Calculated properties

At the HSE12s level, ordered PbSnTe1.5S0.5 [P4/mmm] (remark: doubtful: it includes the strain energy of another functional's geometry) shows an energy relative to the composition-weighted average of PbSnS2 and PbSnTe2 in their P4/mmm forms of 58.62 meV/atom.